Computed values

compound, space group, system, functional, remark, result
TiN (titanium nitride), "Fm3̄m, #225", "(100) cleavage through a layer of substitutional Ru on Ti sites, areal density of Ru 2.79 per nm² (1 every 4 planar primitive cells), neutral cell, cut across a 2.12 Å interlayer gap, mixed Ti/N termination on each face", PBEsol on rescaled r2SCAN geometries, not checked against measurements; may depend on the slab's thickness, "change in the relaxed work of separation per Ru atom (its segregation energy from the crystal to the new surface, negative if it embrittles) -0.40 eV; relative change in the relaxed work of separation (from the pure crystal's) -6.1 %; relaxed work of separation (both faces together) 2.80 J/m²"
Cu, "Fm3̄m, #225", "(111) cleavage through a layer of substitutional Ru on Cu sites, Γ_Ru = 9.04 nm⁻² (1 per 2 primitive 2D cells), cell charge q = 0, cleaved between atomic planes spaced by 2.06 Å", RPBE on rescaled r2SCAN geometries, the same calculation in r2SCAN missed its lab check, "change in the relaxed work of separation per Ru atom (its segregation energy from the crystal to the new surface, negative if it embrittles) 0.29 eV; relative change in the relaxed work of separation (from the pure crystal's) 18.0 %"